{"compound": "Cs3RbF4", "space_group": "Pm-3m", "method": "GGA-PBE", "remark": "doubtful", "m_h* (harmonic average over directions) [m0]": 2.159}
{"compound": "Sn₂GeSi", "space_group": "P-4m2, no. 115", "method": "r2SCAN meta-GGA", "remark": "doubtful: the gap is so narrow that the bands may be inverted", "m_h* (harmonic average over directions) [m0]": 0.042}
{"compound": "tantalum phosphide (TaP)", "space_group": "P6₃/mmc, no. 194", "method": "GGA-PBEsol", "remark": "doubtful", "mean carrier speed at the Fermi energy [10⁵ m/s]": 3.866}
{"compound": "NaZn3", "space_group": "Pm-3m", "method": "PET-OMAD-S (machine-learned potential)", "G_Hill [GPa]": 23.03, "polycrystalline Young's modulus (Hill) [GPa]": 55.98, "C11 [GPa]": 51.92, "C12 [GPa]": 23.25, "C44 [GPa]": 31.64, "polycrystalline Poisson's ratio ν (Hill average)": 0.215}
{"compound": "Ta₃Mo", "space_group": "P4/mmm, no. 123", "method": "GGA-PBEsol", "θ_D^el [K]": 255.9}
{"compound": "CaMgS₂", "space_group": "P4/mmm, no. 123", "method": "GGA-PBEsol", "average lattice thermal conductivity at room temperature [W m⁻¹ K⁻¹]": 5.334, "lattice thermal conductivity κ_⊥ (normal to c) at room temperature [W m⁻¹ K⁻¹]": 5.545, "lattice contribution to the c-axis thermal conductivity at room temperature [W m⁻¹ K⁻¹]": 4.912, "average κ_L at room temperature (isotopically pure) [W m⁻¹ K⁻¹]": 5.396}
{"compound": "Nb₂Fe₂SbAs", "space_group": "P-4m2, no. 115", "method": "PET-OMAD-S (machine-learned potential)", "G_Hill [GPa]": 79.34, "polycrystalline Young's modulus (Hill) [GPa]": 206.1, "frequency of the highest optical mode at Γ in the computed cell [cm-1]": 326.6, "E_mix (ref. NbFeSb and NbFeAs, both F-43m) [meV per atom]": 25.84, "polycrystalline Poisson's ratio ν (Hill average)": 0.299, "longitudinal acoustic velocity (polycrystalline average) [km s⁻¹]": 5.697}
{"compound": "AlIn₂N₂P", "space_group": "I-4m2, no. 119", "method": "SevenNet-0 (machine-learned potential)", "remark": "doubtful: it relaxed to a cell whose proportions differ from the given one's by over 8%", "atomic volume [Å³/atom]": 16.8}